Simulation summary

Formula; Symmetry; Functional; Volume [Å³/atom]
Cu3Mn4LuO12; #204; SevenNet-0 (machine-learned potential); 10.0